## Ti4TaB6 [Amm2]
r2SCAN meta-GGA results
magnetic moment: 0.0 μ_B/atom

## Hf2TiN [Immm]
r2SCAN meta-GGA results
magnetic moment: 0.0 μ_B/atom

## Li3YBi2 [P-3m1]
rev-vdW-DF2 results
magnetic moment: 0.0 μ_B/atom

## Au2RuSn [P4/mmm]
r2SCAN meta-GGA results
magnetic moment: 0.0 μ_B/atom

## BaAg2Cl6 [Immm]
r²SCAN+rVV10 results
magnetic moment: 0.0 μ_B/atom

## Zr2Ni17 [P63/mmc]
r2SCAN meta-GGA results
magnetic moment: 0.4 μ_B/atom

## fluorite-type CoSi2 [Fm-3m]
r2SCAN meta-GGA results
magnetic moment: 0.0 μ_B/atom

## Sc7Ge2Te2 [Imm2]
r2SCAN meta-GGA results
magnetic moment: 0.0 μ_B/atom

## Tl2Sn2S5 [C2/c]
r²SCAN+rVV10 results
magnetic moment: 0.0 μ_B/atom

## Pb3SiTe4 [Pm-3m]
r²SCAN+rVV10 results
magnetic moment: 0.0 μ_B/atom

## LaIn5 [Immm]
r2SCAN meta-GGA results
magnetic moment: 0.0 μ_B/atom

## Mo5Ge3 [I4/mcm]
r2SCAN meta-GGA results
magnetic moment: 0.0 μ_B/atom

## Ba2MnTeO6 [Fm-3m]
r2SCAN meta-GGA results
magnetic moment: 0.0 μ_B/atom

## Bi6TeO12 [R-3]
r2SCAN meta-GGA results
magnetic moment: 0.0 μ_B/atom

## LaNb7O12 [P21/c]
r2SCAN meta-GGA results
magnetic moment: 0.0 μ_B/atom

## Y2IrO6 [P21/c]
r2SCAN meta-GGA results
magnetic moment: 0.0 μ_B/atom

## Ru2BeGe [Fm-3m]
r²SCAN+rVV10 results
magnetic moment: 0.0 μ_B/atom

## ZnGaPS [Pmm2]
r2SCAN meta-GGA results
magnetic moment: 0.0 μ_B/atom

## ferric titanate [C2/c]
r²SCAN+U results
magnetic moment: 0.0 μ_B/atom

## Zr5Ru19P12 [P-62m]
r2SCAN meta-GGA results
magnetic moment: 0.0 μ_B/atom

## Cu4TiS4 [I-42m]
r2SCAN meta-GGA results
magnetic moment: 0.0 μ_B/atom

## AgAl3As2Te2 [P-4m2]
r²SCAN+rVV10 results
magnetic moment: 0.0 μ_B/atom

## In2SnS [I-42d]
HSE06 hybrid DFT results
magnetic moment: 0.0 μ_B/atom

## La2Mo2O7 [Pnnm]
r²SCAN+U results
magnetic moment: 0.0 μ_B/atom